Computed values

PbZrCaSrO6 (space group R3) was studied in GW (G0W0 from PBEsol), where its theoretical bandgap equals 3.7 eV.